First-principles data

At the DFT-PBEsol level, NbTa2C3(001) surface (space group Immm, orthorhombic) (thickness t = 9.4 Å) shows a surface energy of 3.7 J/m2.
At the DFT-PBEsol level, chalcopyrite AlCuTe2(110) surface (thickness t = 8.5 Å) shows a surface energy of 0.4 J/m2.
At the r2SCAN+rVV10 level, rocksalt ThN(001) surface (space group Fm-3m, cubic) (thickness t = 7.7 Å) (remark: doubtful: it includes the strain energy of another functional's geometry) shows a surface energy of 1.5 J/m2.
According to DFT-PBE, the (001) surface of cubic Na3SbSe4 (space group I-43m) (14.8 Å film) (remark: doubtful: it includes the strain energy of another functional's geometry) has a surface energy of 0.2 J/m2.
At the PET-OMat-S+D3(BJ) (machine-learned potential) level, NiLuP(110) surface (space group F-43m, cubic) (thickness t = 6.1 Å) shows a surface energy of 1.9 J/m2.
Experimentally, SiC (hexagonal, P63mc) has a mean surface energy of 3 J/m². According to DFT-r2SCAN, SiC(11-20) surface (space group R-3m, rhombohedral) (thickness t = 4.6 Å) has a surface energy of 2.6 J/m2.
At the rSCAN level, Al3As2Sb(100) surface (space group Imm2, orthorhombic) (thickness t = 8.3 Å) (remark: doubtful: it includes the strain energy of another functional's geometry) shows a surface energy of 0.7 J/m2.
According to DFT-PBEsol, the (11-20) surface of InGa3C3 (space group P-6m2) (8.6 Å film) has a surface energy of 1.5 J/m2.
According to DFT-PBEsol, the (11-20) surface of RhAl3 (space group P-6m2) (8.7 Å film) has a surface energy of 1.6 J/m2.
At the MACE-MPA-0+D3(BJ) (machine-learned potential) level, anticotunnite Na2S(001) surface (thickness t = 8.3 Å) shows a surface energy of 0.7 J/m2.
At the MACE-MPA-0 (machine-learned potential) level, the (110) surface of KHS (space group P21/m) (9.5 Å film) shows a surface energy of 0.1 J/m2.
At the DFT-PBEsol level, Bi2La(110) surface (space group Cmce, orthorhombic) (thickness t = 6.9 Å) shows a surface energy of 0.7 J/m2.
At the DFT-PBE level, the (110) surface of Li2AgAl (space group F-43m) (6.6 Å film) (remark: doubtful: it includes the strain energy of another functional's geometry) shows a surface energy of 0.9 J/m2.
In the lab, ZrO2 (phase not stated) shows a mean surface energy of 0.6 J/m². At the DFT-PBEsol level, rutile-type ZrO2(001) surface (thickness t = 6.5 Å) shows a surface energy of 1.5 J/m2.
According to MACE-MPA-0 (machine-learned potential), L12 PtCu3(111) surface (thickness t = 6.5 Å) has a surface energy of 1.3 J/m2.
According to DFT (LDA), the (11-20) surface of TiSiC2 (space group P3m1) (6.5 Å film) (remark: doubtful: it includes the strain energy of another functional's geometry) has a surface energy of 2.3 J/m2.